At the PBEsol+DMFT level, Co2FeIn4 in I4/mmm shows a largest local d moment surviving at long times in the paramagnet of 1.160 Bohr magnetons, an instantaneous d-shell moment (maximum over sites) of 2.064 Bohr magnetons and a quasiparticle mass enhancement of 2.031.
According to PBEsol+DMFT, Ba2NbO6Zr in Fm-3m has a largest local d moment surviving at long times in the paramagnet of 0.279 Bohr magnetons, an instantaneous d-shell moment (maximum over sites) of 1.461 Bohr magnetons and a quasiparticle mass enhancement of 1.270.